Computed values

We ran PET-OMAD-S (machine-learned potential) on Nb2As3 (No. 12) and found that its elastic Debye temperature θD is 342.7 K.

We ran MACE-MPA-0 (machine-learned potential) on Mn2Fe4PdPtCo4 (C2/m) and found that its elastic Debye temperature θD is 317.3 K.

We ran MACE-MPA-0 (machine-learned potential) on ZnTaNbN4 (No. 74) and found that its elastic Debye temperature θD is 485.5 K.

When ordered ZnS0.25Te0.75 (No. 121) is calculated with DFT-PBEsol, the elastic Debye temperature θD is 247.4 K.

When Li2MgZrS4 (No. 10) is calculated with PET-MAD-S 1.6 (machine-learned potential), the elastic Debye temperature θD is 442.5 K.

When In4Al2P3Sb3 (No. 146) is calculated with PET-OMAD-S (machine-learned potential), the elastic Debye temperature θD is 233.0 K.

When TlCdSbBr6 (P312) is calculated with DFT-PBEsol, the elastic Debye temperature θD is 107.4 K.

When Ba2MgS2I2 (I4/mmm) is calculated with DFT-PBEsol, the elastic Debye temperature θD is 214.3 K.

When Ba2SrAl2SnO9 (No. 164) is calculated with MACE-MPA-0 (machine-learned potential), the elastic Debye temperature θD is 496.6 K.

When La3NiCu3 (No. 12) is calculated with DFT-PBEsol, the elastic Debye temperature θD is 188.9 K.

We ran DFT-PBEsol on ordered Sc0.5In0.5N (No. 156) and found that its elastic Debye temperature θD is 383.6 K.

We ran hybrid DFT (HSE06) on K4CuAgSb2 (C2/m) and found that its elastic Debye temperature θD is 167.8 K.

We ran hybrid DFT (HSE06) on CaPtAuAl2 (No. 42) and found that its elastic Debye temperature θD is 207.6 K.

When TaNb2Se3 (No. 155) is calculated with DFT (r2SCAN), the elastic Debye temperature θD is 380.9 K.

When Ti5Cu2Ni (No. 139) is calculated with EAM (force field), the elastic Debye temperature θD is 311.3 K.

When PdCuIn4 (No. 123) is calculated with DFT (r2SCAN) (remark: doubtful), the elastic Debye temperature θD is 243.4 K.

We ran MACE-MPA-0 (machine-learned potential) on Sn3PtTe8 (P-3m1) and found that its elastic Debye temperature θD is 112.5 K.

When Ga2AlP2Sb (Imm2) is calculated with PET-MAD-S 1.6 (machine-learned potential), the elastic Debye temperature θD is 357.8 K.

When ordered GeTe0.75Se0.25 (No. 221) is calculated with DFT (LDA), the elastic Debye temperature θD is 311.9 K.

We ran DFT-PBEsol on Hf5Zn (No. 65) and found that its elastic Debye temperature θD is 225.7 K.

We ran DFT-PBEsol on LaPtPdIn (No. 160) and found that its elastic Debye temperature θD is 214.9 K.

We ran DFT (r2SCAN) on Sr3CaN2H2 (No. 166) and found that its elastic Debye temperature θD is 389.1 K.

We ran DFT (r2SCAN) on Li5Sc3 (No. 65) and found that its elastic Debye temperature θD is 345.2 K.

When Pd2ZnSi2 (C2/m) is calculated with DFT-PBEsol, the elastic Debye temperature θD is 346.9 K.

We ran PET-MAD-S 1.6 (machine-learned potential) on Y2Pd5PtSi (Cm) and found that its elastic Debye temperature θD is 272.3 K.

When Ir2In5 (No. 15) is calculated with DFT-PBEsol, the elastic Debye temperature θD is 210.7 K.

We ran DFT-PBEsol on YScSe2 (No. 160) and found that its elastic Debye temperature θD is 354.8 K.

We ran PET-OMAD-S (machine-learned potential) on Cs4Tl4Te4SeS (No. 2) and found that its elastic Debye temperature θD is 74.65 K.

When Co2MgAl (No. 139) is calculated with DFT (r2SCAN), the elastic Debye temperature θD is 617.4 K.

We ran DFT (r2SCAN) on NbRhAs (No. 62) and found that its elastic Debye temperature θD is 364.2 K.

When Y3CoTe (No. 11) is calculated with DFT-PBEsol, the elastic Debye temperature θD is 263.4 K.

When Ba2MnSi3 (No. 69) is calculated with SevenNet-0 (machine-learned potential), the elastic Debye temperature θD is 244.2 K.